Computed values

a C vacancy near the interface of SiO2 on 4H-SiC(11-20), 3.8 Å into the 4H-SiC from interface 2, at a site bonded to 4 Si by HSE06 (remark: one site in one model; a metastable level; includes a wider rearrangement of the stack; this method missed its lab check; includes rebonding) -> E_vert(0 → -1) − EV in 4H-SiC 3.63 eV, E(q = -1, geometry of q = 0) − E(q = -1, relaxed geometry) 0.64 eV, E_vert(-1 → 0) − EV in 4H-SiC 1.70 eV, E(q = 0, geometry of q = -1) − E(q = 0, relaxed geometry) 1.30 eV, mass-weighted atomic displacement on charge capture or emission, ΔQ (0/-1) 6.8 amu^½ Å